Calculated properties

r2SCAN gives niobium replacing scandium in ScAg₂Sb in #123 (1 in 8) a substitution energy of 2.18 eV. r2SCAN-L predicts that Nb substituting for Mo in La2MoO6 in P21/c (1 in 4) (remark: doubtful: it includes the strain energy of another functional's geometry) has a substitution energy of -0.43 eV. HSE06 gives indium replacing manganese in Y₂MnSe₄ in #141 (1 in 4) (remark: doubtful: it includes the strain energy of another functional's geometry) a substitution energy of 1.40 eV. r2SCAN predicts that magnesium replacing gallium (site 1 of 2) in Ga₂Al₃P₃Sb₂ in #8 (1 in 6) has a substitution energy of -0.03 eV. r2SCAN+rVV10 gives Au substituting for V in scheelite-type YVO4 in I41/a (1 in 4) (remark: doubtful: it includes the strain energy of another functional's geometry) a substitution energy of 12.49 eV. HSE06 gives zirconium replacing calcium (6-fold site) in Ca₃Zn in #63 (1 in 18) (remark: doubtful) a substitution energy of 1.35 eV. HSE06 gives gold replacing cobalt in LaCoNi in #187 (1 in 8) a substitution energy of -1.96 eV. vdW-DF2 gives copper replacing zinc (site 1 of 3) in MgZnSSe in #8 (1 in 9) (remark: doubtful: it includes the strain energy of another functional's geometry) a substitution energy of 1.80 eV. r2SCAN+rVV10 gives indium replacing manganese (next to 3 Br and 3 Cl) in Mn₂Cl₂BrI in #8 (1 in 8) a substitution energy of 1.69 eV. PBEsol predicts that manganese replacing vanadium in VPt₃ in #221 (1 in 8) has a substitution energy of 0.12 eV. r2SCAN gives cadmium replacing sodium in NaInGe in #216 (1 in 8) a substitution energy of 1.18 eV. HSE06 predicts that I substituting for Se (site 1 of 3) in La8As3Se5 in R-3m (1 in 10) has a substitution energy of 2.19 eV. PET-OMat-S (machine-learned potential) predicts that iridium replacing copper in delafossite CuInO₂ in #166 (1 in 13) has a substitution energy of 2.92 eV. r2SCAN gives Al substituting for Ga (site 1 of 2) in In3GaAs4 in Cm (1 in 6) a substitution energy of -0.36 eV. HSE06 gives lithium replacing palladium in Pd₆Cu₂B in #225 (1 in 24) (remark: doubtful) a substitution energy of -0.31 eV. HSE06 gives tellurium replacing sulfur (next to 1 Cd and 3 Hg) in MgCdHg₆S₈ in #111 (1 in 16) (remark: doubtful: it includes the strain energy of another functional's geometry) a substitution energy of 0.32 eV. r2SCAN predicts that scandium replacing magnesium (site 3 of 3) in Mg₅P₈ in #12 (1 in 10) has a substitution energy of -1.09 eV. r2SCAN gives Cd substituting for Pb (site 1 of 4) in Pb4Sn3S6Se in Cm (1 in 12) a substitution energy of 0.00 eV. r2SCAN gives cadmium replacing zinc in Cu₄ZnAl in #12 (1 in 6) a substitution energy of 0.74 eV. r2SCAN+SOC predicts that lutetium replacing scandium (site 3 of 4) in Sc₅Ga₃ in #12 (1 in 20) (remark: doubtful: it includes the strain energy of another functional's geometry) has a substitution energy of 0.04 eV. r2SCAN+rVV10 predicts that Si substituting for Pt in L12 PtNi3 in Pm-3m (1 in 8) has a substitution energy of -0.94 eV. GAM gives Bi substituting for Te (next to 3 Hf) in a sheet of Hf3TiTe8 (1 in 24) (remark: doubtful: it includes the strain energy of another functional's geometry) a substitution energy of 1.48 eV. r2SCAN+SOC predicts that gallium replacing indium in Sc₃AuIn₂ in #123 (1 in 8) (remark: doubtful: it includes the strain energy of another functional's geometry) has a substitution energy of -0.14 eV. HSE06 predicts that phosphorus replacing oxygen in Ti₄Cu₂O in #227 (1 in 4) has a substitution energy of 4.02 eV. PBEsol gives copper replacing germanium in Sc₃CoGa₃Ge₂ in #157 (1 in 6) a substitution energy of 0.62 eV. PBEsol gives Zn substituting for Al in BaCaCuAl in R3m (1 in 7) a substitution energy of 0.01 eV. PBEsol gives phosphorus replacing oxygen (site 4 of 4) in RbSO₄F in #2 (1 in 16) a substitution energy of -0.14 eV. BEEF-vdW gives Cd substituting for Sb (site 2 of 2) in CaRhSb2 in R3m (1 in 16) (remark: doubtful: it includes the strain energy of another functional's geometry) a substitution energy of 0.84 eV. OFR2 gives carbon replacing nitrogen (next to 1 Hf and 5 Ti) in HfTi₃N₄ in #139 (1 in 16) (remark: doubtful: it includes the strain energy of another functional's geometry) a substitution energy of 1.56 eV. HSE06 predicts that potassium replacing yttrium in M-YTaO₄ in #15 (1 in 8) has a substitution energy of 10.95 eV. r2SCAN+rVV10 predicts that palladium replacing magnesium in akimotoite (MgSiO₃) in #148 (1 in 8) has a substitution energy of 6.65 eV. PBEsol predicts that zirconium replacing tantalum in L12 TaRh₃ in #221 (1 in 8) has a substitution energy of -0.42 eV.